First-principles data

Cd3ZnTe4 in Pm, substitutional Bi on the Cd site (site 1 of 3), 1 in 12 by DFT-HSE06 (remark: doubtful) -> substitution energy 2.6 eV
Ta5W4Mo in P4/mmm, substitutional Hf on the Ta site (site 3 of 3), 1 in 20 by DFT-PBEsol -> substitution energy 0.6 eV
Pb7S5Se2 in C2/m, substitutional Sn on the Pb site (site 4 of 4), 1 in 21 by r²SCAN+SOC (remark: doubtful: it includes the strain energy of another functional's geometry) -> substitution energy 0.3 eV
AuAgF6 in P312, substitutional Cd on the Ag site, 1 in 6 by AM05 (remark: doubtful: it includes the strain energy of another functional's geometry) -> substitution energy -2.6 eV
cubic ZnO2, substitutional Ge on the Zn site, 1 in 8 by SevenNet-l3i5 (machine-learned potential) -> substitution energy 0.2 eV
Zr3Nb2MoN6 in P3m1, Ta substituting for Nb (site 2 of 2), 1 in 8 by optPBE-vdW (remark: doubtful: it includes the strain energy of another functional's geometry) -> substitution energy 0.1 eV
Ga2PAs in P1, substitutional Sn on the Ga site (site 3 of 4), under +2% of biaxial strain in the (010) plane ({110} on the underlying cubic axes), 1 in 16 by PET-MAD-S 1.6 (machine-learned potential) -> substitution energy 0.9 eV
LaSc2BiO6 in Pmm2, substitutional Pb on the Bi site, 1 in 4 by vdW-DF3-opt1 -> substitution energy 1.5 eV
LaInF6 in Fm-3m, substitutional O on the F site, 1 in 24 by WC (remark: doubtful: it includes the strain energy of another functional's geometry) -> substitution energy 4.1 eV
FeAg3C6N6 in P-31m, substitutional P on the C site, 1 in 12 by optB88-vdW (remark: doubtful: it includes the strain energy of another functional's geometry) -> substitution energy -0.4 eV
Hf2ZrAl in P4/mmm, substitutional Si on the Al site, 1 in 8 by vdW-DF-cx (remark: doubtful: it includes the strain energy of another functional's geometry) -> substitution energy -0.3 eV
BiNbO4 in P-1, Gd substituting for Nb (site 2 of 2), 1 in 4 by DFT-r2SCAN -> substitution energy 1.8 eV
NiAs-type TiSe, substitutional Sb on the Ti site, 1 in 18 by MACE-MPA-0 (machine-learned potential) -> substitution energy 3.6 eV
WV2O6 in P42/mnm, Ag substituting for W, 1 in 4 by DFT-PBEsol -> substitution energy 3.9 eV
MnAl in Pm-3m, substitutional Re on the Al site, 1 in 16 by vdW-DF-cx (remark: doubtful: it includes the strain energy of another functional's geometry) -> substitution energy 1.0 eV
La3Pt2In3 in P-62m, Ca substituting for La, 1 in 9 by SCAN+rVV10 (remark: doubtful: it includes the strain energy of another functional's geometry) -> substitution energy 0.6 eV